Simulation summary

[DFT-r2SCAN] a-InGaZnO4 (low density, 5.24 g/cc), Ga atom (bonded to 4 O; 3.79 Å from the defect) at an O vacancy (charge 0; the missing O was bonded to 1 In, 1 Ga and 1 Zn; nearest metals Ga at 1.4 Å, Zn at 1.8 Å, In at 2.2 Å, Zn at 3.0 Å and In at 3.5 Å) (remark: not checked against measurements; a learned potential made the glass; with the core hole its sign may differ): ΔE_B(Ga 1s, initial state) with respect to the pristine-film Ga average = -0.06 eV, ΔE_B(Ga 1s, initial state) with respect to the same site in the defect-free cell = -0.17 eV